Computed values

DFT-r2SCAN gives a dangling bond on an As atom back-bonded to two Ga atoms close to the As-terminated GaAs(001)/Al2O3 interface (top interface Al2O3/GaAs(001) with As termination, no. 1, 0.7 Å on the GaAs side) (remark: one site in one model; the same calculation in HSE06 failed its lab check on Si and SiC) a defect transition level (+1/-1) above E_V of GaAs of 0.60 eV. TASK gives an interstitial H atom near the interface of Al0.25Ga0.75As strained in-plane to GaAs(001) (5.6 Å into the Al0.25Ga0.75As from interface 1, bonded to 1 As + 1 Ga at charge +1, bonded to 1 Al at charge -1) (remark: one site in one model; a metastable level in HSE06; the same calculation in HSE06 missed its lab check) a defect transition level (+1/0) above E_V of GaAs of 1.15 eV and a defect transition level (0/-1) above E_V of GaAs of 0.11 eV.